First-principles data

Ge(100)-(2×1), with one I on each dimer atom, etch step (*Ge)2(*GeI)GeI + H2O(g) → (*Ge)2(*GeI)Ge(OH) + HI(g) (H2O replacing I), 1.28 nm² cell by r²SCAN+rVV10 (remark: its k-points omit Γ, so the gap may be too wide) -> lowest unoccupied energy level of the slab relative to vacuum after the reaction step and removal of any gaseous product -4.39 eV
α-cristobalite SiO2(101) at a hydroxyl coverage of 4.9 nm⁻² (one OH per silanol Si), reaction O-H* + Ta(NtBu)(NMe2)3 → O-Ta(NtBu)(NMe2)2* + HNMe2 (first ligand exchange), 1.63 nm² cell by HSE06-D3(BJ)//r²SCAN+rVV10 -> slab LUMO energy relative to vacuum after the reaction step (any gaseous product removed) -0.85 eV